Calculated properties

## ZnAl2O4 spinel (space group Fd-3m)
BLYP results
highest Γ-point phonon frequency including LO-TO splitting: 778 cm⁻¹

## chalcopyrite AgGaS2 (space group I-42d)
PBEsol results
highest Γ-point phonon frequency including LO-TO splitting: 380 cm⁻¹

## nantokite (CuCl)
r2SCAN+D3 results
highest Γ-point phonon frequency including LO-TO splitting: 202 cm⁻¹
Γ-point LO phonon wavenumber: 202 cm⁻¹
experimental value: zone-centre LO phonon 212 cm⁻¹ (zinc blende, 190 K, Raman)

## rhombohedral Bi2Te3 (space group R-3m)
r2SCAN+rVV10, harmonic results
highest Γ-point phonon frequency including LO-TO splitting: 146 cm⁻¹

## diamond cubic Si (space group Fd-3m)
HSE06+D3 results
highest Γ-point phonon frequency including LO-TO splitting: 543 cm⁻¹
experimental value: zone-centre LO phonon 519.2 cm⁻¹ (diamond)

## brucite Mg(OH)2 (space group P-3m1)
r2SCAN+D3 results
highest Γ-point phonon frequency including LO-TO splitting: 3860 cm⁻¹

## rutile SnO2
B3LYP results
highest Γ-point phonon frequency including LO-TO splitting: 748 cm⁻¹

## B1 RbI
HSEsol results
highest Γ-point phonon frequency including LO-TO splitting: 102 cm⁻¹
Γ-point LO phonon wavenumber: 102 cm⁻¹
experimental value: zone-centre LO phonon 101 cm⁻¹

## FeSb2O4 (space group P42/mbc)
revPBE+D3 results
remark: D3 may have made this false
highest Γ-point phonon frequency including LO-TO splitting: 691 cm⁻¹

## Ta4AlC3 (space group P63/mmc)
r2SCAN, harmonic results
remark: the same as without the splitting, since it is a metal in r²SCAN
highest Γ-point phonon frequency including LO-TO splitting: 714 cm⁻¹

## HgCl (space group I4/mmm)
LDA results
highest Γ-point phonon frequency including LO-TO splitting: 277 cm⁻¹

## anatase TiO2 (space group I41/amd)
BLYP results
highest Γ-point phonon frequency including LO-TO splitting: 796 cm⁻¹

## pyrochlore La2Hf2O7 (space group Fd-3m)
PBE0 results
highest Γ-point phonon frequency including LO-TO splitting: 762 cm⁻¹

## CsCl-type CsBr (space group Pm-3m)
r2SCAN+D3 results
highest Γ-point phonon frequency including LO-TO splitting: 113 cm⁻¹
Γ-point LO phonon wavenumber: 113 cm⁻¹
experimental value: zone-centre LO phonon 114 cm⁻¹

## scheelite-type BaWO4 (space group I41/a)
revPBE results
highest Γ-point phonon frequency including LO-TO splitting: 897 cm⁻¹

## rocksalt TiN (space group Fm-3m)
r2SCAN+D3 results
remark: the same as without the splitting, since it is a metal in r²SCAN+D3
highest Γ-point phonon frequency including LO-TO splitting: 537 cm⁻¹

## rhombohedral Sn4As3 (space group R-3m)
vdW-DF-cx results
remark: the same as without the splitting, since it is a metal in vdW-DF-cx
highest Γ-point phonon frequency including LO-TO splitting: 165 cm⁻¹

## fluorite ZrO2
LDA results
highest Γ-point phonon frequency including LO-TO splitting: 664 cm⁻¹
Γ-point LO phonon wavenumber: 664 cm⁻¹
experimental value: zone-centre LO phonon 680 cm⁻¹ (fluorite)

## tenorite (CuO)
HSEsol results
highest Γ-point phonon frequency including LO-TO splitting: 698 cm⁻¹

## CdCl2 (space group R-3m)
HSEsol results
highest Γ-point phonon frequency including LO-TO splitting: 238 cm⁻¹

## Ti2InC MAX phase
rVV10 results
remark: the same as without the splitting, since it is a metal in rVV10
highest Γ-point phonon frequency including LO-TO splitting: 610 cm⁻¹

## orthorhombic TbMnO3
r2SCAN+D4 results
remark: with HSE06's ε∞
highest Γ-point phonon frequency including LO-TO splitting: 735 cm⁻¹

## alpha-CuGaO2
r2SCAN+D4 results
highest Γ-point phonon frequency including LO-TO splitting: 764 cm⁻¹

## cubic Mg3Al2Si3O12 (space group Ia-3d)
r2SCAN results
highest Γ-point phonon frequency including LO-TO splitting: 1070 cm⁻¹